Computed values

PBEsol gives AuGaAl [R-3m] a density of states within about 0.2 eV of the Fermi level of 0.283 states/eV per atom.
r2SCAN gives hcp Au [P63/mmc] (+1.8% shear strain between [1-100] and [0001]) a density of states within about 0.2 eV of the Fermi level of 0.286 states/eV per atom, a mean Fermi velocity of 13.78 10⁵ m/s, an energy relative to the unstrained cell of 0.458 meV/atom and a shear stress of 0.476 GPa.
optB88-vdW predicts that ReSSe [P63mc] has a density of states within about 0.2 eV of the Fermi level of 0.919 states/eV per atom.
optB88-vdW gives tetragonal tungsten silicide [I4/mmm] a density of states within about 0.2 eV of the Fermi level of 0.091 states/eV per atom.
PBE+D3(BJ) predicts that ZnCu [P4/mmm] has a density of states within about 0.2 eV of the Fermi level of 0.250 states/eV per atom and a mean Fermi velocity of 13.32 10⁵ m/s.
PW91 gives ZnAg3 [Pm-3m] (with the lattice vectors of Pt3Zn) a density of states within about 0.2 eV of the Fermi level of 0.256 states/eV per atom and a mean Fermi velocity of 12.35 10⁵ m/s.
LAK gives TeSe [P4/mmm] (-0.75% [110] uniaxial strain) a density of states within about 0.2 eV of the Fermi level of 0.548 states/eV per atom and a mean Fermi velocity of 14.14 10⁵ m/s.
GFN1-xTB (tight binding) gives Si3CGe2 [P3m1] (at 8 gigapascals) a density of states within about 0.2 eV of the Fermi level of 0.131 states/eV per atom.
PBE+SOC gives InZr2C MAX phase [P6_3/mmc] (-3% [0001] uniaxial strain) a density of states within about 0.2 eV of the Fermi level of 0.307 states/eV per atom.
RPBE gives MoAl2 [P-3m1] a density of states within about 0.2 eV of the Fermi level of 0.580 states/eV per atom and a mean Fermi velocity of 4.205 10⁵ m/s.
PBE predicts that TaMoN2 [P-3m1] has a density of states within about 0.2 eV of the Fermi level of 0.406 states/eV per atom and a mean Fermi velocity of 6.070 10⁵ m/s.
PW91 predicts that InAu2As [Pmn2_1] has a density of states within about 0.2 eV of the Fermi level of 0.351 states/eV per atom.
r2SCAN predicts that In3Pd2 [P-3m1] has a density of states within about 0.2 eV of the Fermi level of 0.282 states/eV per atom.
PBEsol predicts that NbTaAsP [Imm2] (-3% [100] uniaxial strain) (remark: doubtful: the k-mesh, or the interpolation on it, may be too coarse) has a density of states within about 0.2 eV of the Fermi level of 0.168 states/eV per atom and a mean Fermi velocity of 3.666 10⁵ m/s.
GFN1-xTB (tight binding) gives TiS [P-6m2] (+1% uniaxial strain along [0001]) a density of states within about 0.2 eV of the Fermi level of 1.971 states/eV per atom, a mean Fermi velocity of 0.627 10⁵ m/s, an energy relative to the unstrained cell of 0.306 meV/atom and a uniaxial stress, positive in tension of 1.294 GPa.
WC gives Ru3ZnN [Pm-3m] a density of states within about 0.2 eV of the Fermi level of 0.950 states/eV per atom.
PBE gives ordered TiGa0.5Al0.5 [P4/mmm] (+4.5% [110] uniaxial strain) a density of states within about 0.2 eV of the Fermi level of 0.853 states/eV per atom, a mean Fermi velocity of 3.417 10⁵ m/s, an energy relative to the unstrained cell of 12.64 meV/atom and a uniaxial stress, positive in tension of 5.556 GPa.
PBE gives Nb3HfSi4 [Pmmm] (at 12 gigapascals) a density of states within about 0.2 eV of the Fermi level of 0.469 states/eV per atom.
PBEsol gives Ti4Si3Ge [P2/m] a density of states within about 0.2 eV of the Fermi level of 0.535 states/eV per atom.
PBE gives Ni6BSi2 [P-62m] a density of states within about 0.2 eV of the Fermi level of 0.441 states/eV per atom.
PBE gives ordered Ta0.8Nb0.2C [R-3m] (-1.5% equibiaxial strain in (0001), other strain components zero) a density of states within about 0.2 eV of the Fermi level of 0.342 states/eV per atom, an energy relative to the unstrained cell of 12.48 meV/atom and a mean in-plane stress, positive in tension of -12.15 GPa.
revPBE predicts that NbLiNa2O4 [P-6m2] (remark: doubtful) has a density of states within about 0.2 eV of the Fermi level of 0.403 states/eV per atom.
TPSS predicts that rocksalt ZrSe has a density of states within about 0.2 eV of the Fermi level of 0.780 states/eV per atom and a mean Fermi velocity of 6.657 10⁵ m/s.
r2SCAN gives YMg4Ca [F-43m] a density of states within about 0.2 eV of the Fermi level of 0.622 states/eV per atom.
revTPSS gives InBNAs [R3m] (at 2 GPa) a density of states within about 0.2 eV of the Fermi level of 0.167 states/eV per atom.
LDA predicts that WC [Fm-3m] (-1% biaxial strain in the (110) plane) has a density of states within about 0.2 eV of the Fermi level of 0.516 states/eV per atom.
rev-vdW-DF2+U gives silver aluminium oxide (AgAlO2) [I4mm] (at 8 gigapascals) a density of states within about 0.2 eV of the Fermi level of 0.221 states/eV per atom and a mean Fermi velocity of 3.366 10⁵ m/s.
r2SCAN gives α-zirconium a density of states within about 0.2 eV of the Fermi level of 0.845 states/eV per atom.
PBEsol+D3 predicts that TlBi [R-3m] has a density of states within about 0.2 eV of the Fermi level of 0.581 states/eV per atom.
PBE gives MnVHf [Imma] (+2% [001] uniaxial strain, lateral dimensions fixed) a density of states within about 0.2 eV of the Fermi level of 0.656 states/eV per atom, an energy relative to the unstrained cell of 4.666 meV/atom and a uniaxial stress, positive in tension of 4.977 GPa.
PBEsol gives a freestanding sheet of Zr2MoHfTe8 (remark: doubtful) a density of states within about 0.2 eV of the Fermi level of 0.537 states/eV per atom.
r2SCAN predicts that dhcp lanthanum metal [P6_3/mmc] (input structure in space group P63/mmc) has a density of states within about 0.2 eV of the Fermi level of 1.514 states/eV per atom, a shear modulus (Hill average) of 13.90 GPa, a Young's modulus (Hill average) of 34.83 GPa, an elastic constant C11 of 43.98 GPa, an elastic constant C12 of 18.06 GPa and an elastic constant C13 of 9.27 GPa. When La (P63/mmc) is measured, the shear modulus is 15 GPa (α, hexagonal) and the Young's modulus is 37.7 GPa.